Simulation summary

Compound & Symmetry & Theory & Remark & net magnetization [μB per atom] \\
\hline
Ce3PI3 & I4132 & r²SCAN & the magnetic order is undecided & 0.56 \\
In$_{2}$Se$_{2}$S & Cc & r²SCAN & - & 0.00 \\
Sb$_{2}$S$_{6}$O$_{21}$ & P$\bar{1}$ & HSE06+D3 & - & 0.00 \\
SrAlSiN3 & Cc & r²SCAN & - & 0.00 \\